Calculated properties

formula	space group	case	method	remark	result
CuBSe₂(010) slab	Pna2₁	film thickness 3.7 Å	r²SCAN	-	VBM depth below vacuum 5.15 eV
Co₂₃B₆ (cobalt boride)	Fm3̄m	Li on the Co site (LiCo) (next to 3 B), sublattice concentration 1/23	r²SCAN	-	DOS within ~0.4 eV of EF 0.858 states/eV per atom; DOS spin polarization near EF -60.44 %; total magnetization of the cell 33.27 Bohr magnetons; largest on-site spin moment 2.245 Bohr magnetons
NbMoSi	Pnma	neutral Mo vacancy, 24-atom cell, from the pure elements	r2SCAN+SOC	doubtful: it includes the strain energy of another functional's geometry	formation energy E_f 1.43 eV
Sr6TiO8	Fm-3m	Ba substituting for Sr, 1 in 12	r²SCAN	-	substitution energy E_sub 0.74 eV
TiAu2	I4/mmm	Li substituting for Au, 1 in 18	r²SCAN	-	DOS within ~0.4 eV of EF 0.528 states/eV per atom; DOS spin polarization near EF 42.38 %; total magnetization of the cell 5.051 Bohr magnetons; largest on-site spin moment 0.511 Bohr magnetons
CaGe₂O₅	P1̄	As on the Ge site (AsGe) (site 3 of 3), sublattice concentration 1/8	GGA-PBEsol	-	total magnetization of the cell 0.944 Bohr magnetons; largest on-site spin moment 0.222 Bohr magnetons
Rh-Pt-Zn compound RhPt₂Zn	I4/mmm	(100) facet, film thickness 7.7 Å	GGA-PBEsol	-	DOS within ~0.2 eV of EF 1.017 states/eV per atom; largest on-site spin moment 0.000 Bohr magnetons
wadsleyite (Mg₂SiO₄)	-	C on the Si site (CSi), sublattice concentration 1/8	rMS-RPBEl	doubtful: it includes the strain energy of another functional's geometry	substitution energy E_sub 6.08 eV
Au-Cu compound Au₅Cu	Amm2	(010) facet, film thickness 5.7 Å	r²SCAN	-	work function Φ 5.20 eV
ordered Mg₀.₄Zn₀.₆S₀.₄Te₀.₆(112̄0) slab	R3m	film thickness 6.3 Å	HSE	-	theoretical energy band gap 3.01 eV
Sc-Nb-Co compound Sc₄NbCo₅	P4/mmm	(101) facet, film thickness 12.1 Å	r²SCAN	-	theoretical energy band gap 0.00 eV
TeO₃	C2/m	atomically thin sheet, 1-layer-thick film	rVV10	-	VBM depth below vacuum 9.27 eV
orthorhombic CaTiO3	Pnma	In substituting for Ca, 1 in 8	r²SCAN	-	unit-cell edge length a 5.451 angstrom; b 7.631 angstrom; unit cell dimension c 5.343 angstrom; avg. dopant–NN distance (8 neighbors) 2.421 angstrom; relative change in mean atomic volume -0.259 %
Zr-Zn-Al compound Zr₂ZnAl	I4/mmm	(100) facet, film thickness 4.3 Å	LDA	doubtful: it includes the strain energy of another functional's geometry	E_surf 1.98 J/m²
Pd₃AsSe(100) slab	C2/m	film thickness 15.3 Å	r2SCAN+rVV10	-	E_surf 0.78 J/m²
Ta-Ag compound Ta₈Ag	I4/mmm	Li on the Ag site (LiAg), sublattice concentration 1/5	r²SCAN	-	substitution energy E_sub 0.69 eV